Computed values

crystal & space group & system & functional & remark & result \\
\hline
Si self-diffusion along the Σ11 (113)[1-10] symmetric tilt grain boundary in diamond-cubic Si & - & charge 0 & GGA-PBEsol & not checked against measurements & E$_{m}$(Si_i) along [1-10], self-interstitial 0.34 eV; E$_{m}$(Si_i) along [33-2], self-interstitial 0.51 eV \\
aluminum nitride & - & defect pair of boron at the aluminum position and silicon at the aluminum position, charge -1, C1 symmetry, local vibrational mode: the 3rd highest of 4, mostly of atoms other than the defect's Si and B, in a phonon gap & r²SCAN & - & mode kinetic energy fraction on N at 1.79 Å from the defect Si atom (higher value of 2 such neighbors) 0.16; fraction of the mode's kinetic energy on an N atom 1.79 Å from the defect's Si (smaller fraction of 2 such atoms) 0.14; mode kinetic energy fraction on N at 1.78 Å from the defect's Si 0.10; mode kinetic energy fraction on the defect B 0.03 \\
bare Cu(111) surface & - & O atom (bonded to C; one of 3 alike) of intact adsorbed Co(CO)3(NO), coverage 1.14 per nm² & r2SCAN on r2SCAN+rVV10 geometries & - & O Bader charge (ground state) -1.15 e; QTAIM charge of O in the presence of the core hole, including the hole's charge -0.73 e; Bader electrons gained by the adsorbate upon core-hole creation (overestimates the charge transfer) 0.81; peak-to-peak variation of the initial-state oxygen 1s shift among like atoms 0.31 eV \\
monoclinic zirconia & P2$_{1}$/c & defect pair of hafnium at the zirconium position and magnesium at the zirconium position, charge -1, spin 1/2, about C1 symmetry, nucleus: O with 3 Zr at 2.03 to 2.18 Å, 2.87 Å from the atom with the most spin & PBEsol on HSE06 geometries & this charge is never the stable one & ¹⁷O isotropic hyperfine coupling constant -3.22 MHz; ¹⁷O anisotropic HFCC A$_{aniso}$ (A∥ = A$_{iso}$ + 2A_aniso) -8.13 MHz; ¹⁷O quadrupolar coupling constant C$_{Q}$ -1.08 MHz; N↑ − N↓ in the atom's Voronoi cell 0.051 electrons \\
P21/c monoclinic phase of ZrO$_{2}$ with Ho dopants at 6.25% of cation sites and charge-neutralizing O vacancies at 1.56% of sites & - & stress-free, one quasi-random Zr30Ho2O63 cell & DFT-LDA & not checked against measurements & total energy relative to the ferroelectric orthorhombic phase (Pca21) -29.9 meV per formula unit \\
β-Si$_{3}$N$_{4}$(0001) surface with 6.0 NH$_{2}$ groups and 6.0 NH groups per nm² & - & etch step (*N)2(*NH)SiF + HF(g) + H2O(g) → (*N)2SiF2···*NH2 + H2O(g) (HF adding across the Si-N back bond (to *NH), with H2O as the proton's relay; biaxially strained by -2%), 1.44 nm² cell & r2SCAN+rVV10 & other bonds change too & Si–F distance of the newly created bond at the product geometry 1.70 Å; N–H distance of the newly created bond at the product geometry 1.04 Å \\
InGaZnO4 & - & recoiling O atom, layered, Ga/Zn-ordered structure, axes b < a < c, bonded to 1 Ga and 3 In, 182-atom cell at 0 K, kicked along [-0.05 1 0.05], 39° from pointing at a bonded neighbour, on a line that passes 0.5 Å from the O atom 3.3 Å ahead, one trajectory after a recoil of 15.7 eV & r2SCAN molecular dynamics & may be off, as a trajectory didn't conserve energy well & instantaneous KE of the primary recoil (t = 314.46 fs) 0.01 eV \\
amorphous TiSi2O6 & - & one Cl2 molecule, at one cell's lowest site, centred 2.89 Å from the nearest atom of the undisturbed glass, closest contact Cl to O 2.83 Å, at rest & r2SCAN+rVV10 & a learned potential made the glass; for the intact gas, which may also react with the glass & atoms-in-molecules (AIM) net molecular charge 0.00 e; bond length r of the molecule 1.986 Å; maximum displacement d$_{max}$ of any glass atom 0.12 Å; strain energy stored in the glass 0.04 eV \\
zinc-blende silicon carbide & - & copper at the silicon position, 3C polytype, charge +1, spin 1, about C3v symmetry, nucleus: C with 3 Si at 1.87 to 1.89 Å and 1 Cu at 2.00 Å, 2.0 Å from the atom with the most spin, mean of 3 alike & HSE & - & smallest-magnitude principal value of the ¹³C hyperfine tensor 6.51 MHz; ¹³C hyperfine principal value A$_{2}$ (intermediate in magnitude) 9.95 MHz; largest-magnitude principal component of the carbon-13 HFC tensor 61.1 MHz; core-polarization correction to the ¹³C Fermi-contact hyperfine coupling -21.7 MHz \\
1L CuInP$_{2}$Se$_{6}$ (CuInP$_{2}$S$_{6}$ prototype) & - & at +4% biaxial strain, relaxed from a polar start, dipole pointing up & r2SCAN+rVV10 & not checked against measurements & vacuum-aligned VBM at K (upper-side vacuum) -5.806 eV; Γ-point CB edge position vs. top vacuum level -4.781 eV \\
Ti-doped rock-salt MgO with 2 Mg vacancies (2 Ti for Mg in 16 formula units) & - & lowest arrangement found, stress-free, space group C2/m, pseudocubic axes a ≤ b ≤ c & GGA-PBEsol & the same calculation in PBEsol on the r2SCAN+rVV10 structure missed its lab check & electronic contribution to the permittivity along a 3.71; ε^∞_bb 3.77; ε$_{∞}$ (E ∥ c) 3.62 \\
amorphous-phase HfAl$_{2}$O$_{5}$ & - & one triplet O2 molecule, at one cell's lowest site, centred 2.19 Å from the nearest atom of the undisturbed glass, closest contact O to O 2.51 Å & rev-vdW-DF2 on r2SCAN+rVV10 geometries & not checked against measurements; a learned potential made the glass; the search can miss sites where the gas takes an electron or reacts & solution energy (relative to the free gas, negative if bound) 0.75 eV \\
Cu diffusion along the coincidence interface of Ru(0001) with Si-terminated 3C-SiC(111) & - & matched at 4:3 surface cells, rotated by 30°, SiC strained by 1.4% and 1.4% & GGA-PBEsol & the same calculation in r2SCAN missed its lab check; an idealized interface & activation energy for migration of the Cu–vacancy pair on Ru sites along [2-1-10] 1.83 eV; activation energy for migration of the Cu–vacancy pair on Ru sites along [01-10] 1.83 eV \\
cubic ZnS (F-43m) doped with I on 3.12% of the S sites (8.0×10²⁰ cm⁻³) & - & periodic array of neutral dopants, at the undoped r2SCAN lattice, no spin-orbit coupling & TASK on r2SCAN geometries & not checked against measurements & number of delocalised electrons contributed per dopant 1 \\
polar Pca2₁ phase of HfO$_{2}$ with 6.25 cat.% La and compensating vacancies on 1.56% of O sites & - & clamped to the polar phase's (001) plane at +1% biaxial strain, in its own lowest orientation, one quasi-random Hf30La2O63 cell & r2SCAN+rVV10 & - & Q$_{Bader}$(La), mean 2.14 e; Q$_{Bader}$(Hf), mean 2.73 e; Q$_{Bader}$(O), mean -1.37 e \\
Ti(CH$_{3}$)Cl$_{3}$* + SiH$_{3}$* → Ti(CH$_{3}$)Cl$_{2}$* + SiH$_{3}$Cl* step on the (0001) surface of Ti$_{5}$Si$_{3}$ with mixed Si/Ti termination & - & - & RPBE//rev-vdW-DF2 & the program warned about an electronic state; a lower minimum lies just before the saddle; no saddle was found on the path & activation energy along the proposed path, from separately adsorbed reactants 1.21 eV \\
bare (111)B face of GaAs reconstructed with 2×2 periodicity & - & reaction H2O(g) → OH* + H* (dissociative adsorption) at two atoms of one trimer (bare As and bare As), 1.66 nm² cell & rev-vdW-DF2//r2SCAN+rVV10 & r2SCAN+rVV10 missed its lab check on barriers & transition-state energy relative to the adsorbed state 2.33 eV; transition-state energy relative to the separated reactants 2.12 eV; overall barrier height, largest energy difference between any state and a later, higher one 2.33 eV \\
gas-phase ion-pair formation e⁻ + Sc(NH2)(NEtMe)2 → Sc(NH2)(NEtMe)⁻ + NEtMe⁺ (rearranged) + e⁻ & - & - & r2SCAN-D4//ωB97X-D3(BJ) & not checked against measurements & 0 K thermochemical threshold energy 8.44 eV \\
the reaction WH2Cp2(g) + 5 N2H4(g) → W(s) + 10 HCN(g) + 11 H2(g) & - & - & rev-vdW-DF2 & this method missed its lab check, putting depositions too far uphill & electronic reaction energy ΔE$_{r}$ 10.45 eV; reaction free energy at 200 °C with each gas at 1 bar -2.61 eV; reaction free energy at 300 °C with each gas at 1 bar -4.73 eV; reaction free energy at 400 °C with each gas at 1 bar -6.88 eV \\
amorphous 3:1:1 indium-gallium-zinc oxide & - & In atom (bonded to 6 O; to 5 O without the defect; 2.45 Å from the defect) at interstitial H (charge -1; as a hydroxyl; nearest metals Zn at 2.3 Å, In at 2.4 Å, In at 2.5 Å, In at 3.0 Å and In at 3.2 Å) & HSE06 on r2SCAN geometries & such values missed their lab check, which had only other elements; a learned potential made the glass; it may ionize in a larger cell; metals trap two of the electrons, and in HSE06 such forms are almost never as stable as charge +1 & ¹¹⁵In quadrupolar coupling constant C_Q -249 MHz \\
F on O's site in amorphous In-Ga-Zn oxide (In:Ga:Zn = 1:2:1) & - & at an O site originally bonded to Ga at 1.84 Å, Ga at 1.87 Å, Zn at 2.33 Å & HSE06 (relaxed in HSE06) & a learned potential made the glass; not checked against measurements; one site in one model & Fermi level, counted upwards from the conduction band minimum, at which the ion takes two electrons and parts into a neutral O vacancy and a distant ion (charge +1) 0.53 eV \\
molybdenum deposition on the (111) face of molybdenum via thermal ALD half-cycles of Mo(N(CH$_{3}$)$_{2}$)4 and N$_{2}$H$_{4}$ & - & doses: 10 Pa for 2 s then 100 Pa for 10 s, with 5 s purges & a mean-field microkinetic model on rev-vdW-DF2 (worse than guessing on published processes) & this model missed its lab check; the model has no sink for the precursor's carbon, so any that stays limits growth; saturation is unsure, as dense layers rebuild the surface; no growth of Mo, with solid C favoured; that may be false, as this functional puts deposition too far uphill & net growth per cycle (GPC) of Mo at 100 °C 0.00 atoms/nm²; net growth per cycle (GPC) of Mo at 200 °C 0.00 atoms/nm² \\
amorphous Ga-Zn oxide (Ga:Zn = 1:1) & - & Ga atom (bonded to 4 O; 2.93 Å from the defect) at interstitial H (charge -1; as a hydroxyl; nearest metals Zn at 2.4 Å, Ga at 2.5 Å, Ga at 2.6 Å, Zn at 2.6 Å and Ga at 2.9 Å) & r²SCAN & not checked against measurements; a learned potential made the glass; metals trap two of the electrons; without the cell's charged background, about 0.2 eV higher per unit of positive charge; with the core hole its sign may differ & initial-state Ga 1s core-level binding energy shift relative to the Ga average in the defect-free film -0.08 eV; initial-state Ga 1s core-level binding energy shift relative to the same atom in the defect-free structure 0.02 eV \\
amorphous indium-zinc oxide (1:5 In:Zn) & - & O atom (of a hydroxyl; neighbours Zn at 2.01 Å (which has 4 O), Zn at 2.08 Å (5 O), In at 2.25 Å (5 O); H at 0.991 Å; 0.99 Å from the defect) at interstitial H (charge +1; as a hydroxyl; nearest metals Zn at 2.4 Å, In at 2.8 Å, Zn at 2.8 Å, Zn at 2.8 Å and In at 2.9 Å), 1 eV broadening, energy scale calibrated to ZnO's measured peak & r2SCAN with a full core hole & not checked against measurements; a learned potential made the glass; includes a lasting rearrangement of the glass & cross section at the 1st of 3 maxima in the O K-edge NEXAFS spectrum 0.99 Mb; σ$_{peak}$ (O K-edge, 2nd of 3 peaks) 1.28 Mb; O K-edge NEXAFS cross section at the 3rd of 3 maxima 0.39 Mb \\
substitutionally Sn-doped MgZnO$_{2}$ (Pmc21, 12.5% of Zn sites, 2.6×10²¹ cm⁻³) & - & ordered alloy, periodic array of neutral dopants, at the undoped r2SCAN lattice & r²SCAN & not checked against measurements; the host is distorted throughout the cell & average linear lattice strain if the cell were allowed to relax 0.895 %; Δa/a₀ on relaxing the cell 0.475 %; relaxed-cell strain along b 0.952 %; stress-free strain along c 1.257 %; linear lattice dilation per unit dopant density 3.38 Å³; theoretical strain-only band gap change ΔE$_{g}$ on doping -0.098 eV \\
α-cristobalite SiO$_{2}$(101) surface with 4.9 single silanol groups per nm² & - & loss peak (mostly the O-H stretch of hydrogen-bonded OH bonded to La and Si; the higher in wavenumber of 2 such) in the infrared difference spectrum (after less before, reacting groups only, field normal to the surface, 20 cm-1 line width) of the step La-O-H* + Hf(NMe2)4 → La-O-Hf(NMe2)3* + HNMe2 (earlier: LaCp3 binds at O-H and loses Cp as CpH, then H2O replaces the grafted group's Cp with OH, releasing CpH (twice)), 1.6 nm² cell & r2SCAN+rVV10 & not checked against measurements; other bonds also changed, which the equation doesn't show; the product may have lower forms & IR intensity loss per cell (equivalent single line of the same peak height) 380 km/mol \\
an As dangling bond (backed by three Ga) near the interface of HfO2 on GaAs(110) & - & 1.2 Å into the GaAs from interface 2, the lower (110) face of GaAs against HfO2, total charge 0, reaction: As• + NH3 → As-NH2 + H & r2SCAN+rVV10 & one path at one site in one model; the released atom ends up bonded, not free; more than one step, with one saddle converged; not checked against measurements & energy at the top of the minimum-energy path relative to the unreacted neutral dangling bond and isolated NH$_{3}$ 1.53 eV \\
reaction Ti(CH3)2Cp2* → Ti(CH3)2(Cp)* + (Cp)* on Si-terminated C49-TiSi2(021) (axes a < c < b) & - & - & r2SCAN+rVV10//rev-vdW-DF2 & this method puts whole depositions too far uphill & reaction energy at infinite separation of the adsorbed species -0.02 eV \\
hydroxylated α-Al$_{2}$O$_{3}$(0001) with 15.3 bridging OH per nm² & - & reaction O-AlMeCl* + N2O → O-AlCl(OMe)* + N2 (oxidant's insertion; following O-H* + AlMe2Cl → O-AlMeCl* + CH4; the grafted Al is bonded to one O and two OH of the surface), 1.37 nm² cell & HSE06-D3(BJ)//r2SCAN+rVV10 & not checked against measurements & initial-state adsorption energy ΔE$_{ads}$ (negative if energetically favourable) -0.36 eV; overall reaction energy ΔE (isolated reactants → isolated products) -3.54 eV; reaction energy from isolated reactants to adsorbed products (before desorption) -3.73 eV; energy required to desorb the gaseous product 0.20 eV \\
the reaction Al(CH3O)(CH3)* → Al(CH3O)* + CH3* on Al-terminated D023-ZrAl3(110) & - & - & rev-vdW-DF2 & this method missed its lab check & forward activation barrier from the adsorbed reactant 0.92 eV \\
aqueous conversion of [Sn(C10H12N2O8)(H2O)2] (square antiprismatic, singlet, ligand bound by 2 amine N and 4 carboxyl O) to [Sn(C10H12N2O8)(H2O)] (pentagonal bipyramidal, singlet, ligand bound by 2 amine N and 4 carboxyl O) & - & balanced by liquid water; ligand, in any protonation state: ethylenediaminetetraacetate & PBE0-D3(BJ)/SMD//B3LYP-D4 with no outer waters & not checked against measurements & standard free energy change ΔG° at 25 °C -27.4 kJ/mol \\
amorphous gallium-zinc oxide (1:2 Ga:Zn) & - & O atom (bonded to 1 Ga and 3 Zn; 3.90 Å from the defect) at an O vacancy holding one H (charge -1; as H on metal; the missing O was bonded to 1 Ga and 3 Zn; nearest metals Zn at 1.7 Å, Ga at 1.9 Å, Zn at 1.9 Å, Zn at 2.0 Å and Zn at 3.5 Å) & r²SCAN & not checked against measurements; a learned potential made the glass; it may ionize in a larger cell; metals trap two of the electrons, and in HSE06 such forms are almost never as stable as charge +1; without the cell's charged background, about 0.2 eV higher per unit of positive charge; with the core hole its sign may differ & initial-state O 1s core-level binding energy shift relative to the O average in the defect-free film -0.19 eV; initial-state O 1s core-level binding energy shift relative to the same atom in the defect-free structure -0.33 eV \\